Calculated properties

Task: estimate the r²SCAN+rVV10 result for YBiTe3 (P21/m).
Answer: per-atom electron population of the occupied Te(5p) states 4.5 and mean energy of the filled tellurium 5p states measured from the valence band edge -1.82 eV

Task: estimate the r2SCAN meta-GGA result for VCoGa2 (P4/mmm).
Answer: per-atom electron population of the occupied V(3d) states 4.0, occupied V 3d band center relative to the Fermi level -1.78 eV, per-atom electron population of the occupied Co(3d) states 8.0, occupied Co 3d band center relative to the Fermi level -1.88 eV, per-atom electron population of the occupied Ga(4s) states 1.0 and occupied Ga 4s band center relative to the Fermi level -7.68 eV

Q: What does r2SCAN meta-GGA give for rhombohedral Ti2MoCo6Ni3 (R3m)?
A: The per-atom electron population of the occupied Ni(3d) states is 8.8 and the occupied Ni 3d band center relative to the Fermi level is -2.34 eV.

Q: What does r2SCAN meta-GGA give for hexagonal Hf6WSb2 (P-62m)?
A: The per-atom electron population of the occupied Sb(5p) states is 3.6 and the occupied Sb 5p band center relative to the Fermi level is -3.92 eV.

Task: estimate the r2SCAN meta-GGA result for cubic Pd7Au (Fm-3m).
Answer: per-atom electron population of the occupied Pd(4d) states 9.3, occupied Pd 4d band center relative to the Fermi level -2.44 eV, per-atom electron population of the occupied Au(5d) states 9.7 and occupied Au 5d band center relative to the Fermi level -4.11 eV

Q: What does r2SCAN meta-GGA give for tetragonal Ni4CuZn5 (P4/mmm)?
A: The per-atom electron population of the occupied Ni(3d) states is 9.1, the occupied Ni 3d band center relative to the Fermi level is -1.80 eV, the per-atom electron population of the occupied Cu(3d) states is 9.8, the occupied Cu 3d band center relative to the Fermi level is -3.45 eV, the per-atom electron population of the occupied Zn(3d) states is 10 and the occupied Zn 3d band center relative to the Fermi level is -7.53 eV.

Q: What does r2SCAN meta-GGA give for tetragonal HfTiSi2O8 (I-4m2)?
A: The per-atom electron population of the occupied O(2p) states is 5.0 and the mean energy of the filled oxygen 2p states measured from the valence band edge is -2.72 eV.

Task: estimate the r2SCAN meta-GGA result for tetragonal Ba2ZnAl4Si3 (P-4m2).
Answer: per-atom electron population of the occupied Ba(5p) states 5.9, occupied Ba 5p band center relative to the Fermi level -13.92 eV, per-atom electron population of the occupied Zn(3d) states 10, occupied Zn 3d band center relative to the Fermi level -7.65 eV, per-atom electron population of the occupied Al(3p) states 2.3 and occupied Al 3p band center relative to the Fermi level -3.95 eV